Calculated properties

Calculations on a surface Pd atom (bonded to 9 Pd, and to I of the adsorbate; level with the adsorbate-free surface's top heavy atom; one of 6 alike) beside reacted SiH2I2 (split into SiH (on Pd), H (on Pd) and 2 × I (on Pd)) on uncovered (111) face of palladium (coverage 0.95 per nm²) with r²SCAN+rVV10 (remark: other products may be lower) yield a min. Pd-Pd bond distance of 2.71 Å, a longest Pd–Pd bond length of 2.88 Å and a Pd–I bond length to the adsorbate of 2.68 Å.